First-principles data

Calculations on K<sub>2</sub>EuNb<sub>5</sub>O<sub>15</sub> (Pbam) with r2SCAN shifted to the HSE06 gap yield a computed offset of the absorption onset above the band gap of 0.33 eV, a photon energy hν at the 10 per micron onset of direct absorption of 3.68 eV, a direct contribution to the absorption coefficient at 589 nm of 0.00 per μm and a theoretical maximum power conversion efficiency of a 0.5 μm thick solar cell from direct absorption of 5.9 %.
Calculations on Cs<sub>2</sub>VW<sub>3</sub>O<sub>12</sub> (R-3m) with r2SCAN+U shifted to the HSE06 gap yield a computed offset of the absorption onset above the band gap of 0.26 eV, a photon energy hν at the 10 per micron onset of direct absorption of 4.25 eV, a direct contribution to the absorption coefficient at 589 nm of 0.00 per μm and a theoretical maximum power conversion efficiency of a 0.5 μm thick solar cell from direct absorption of 7.2 %.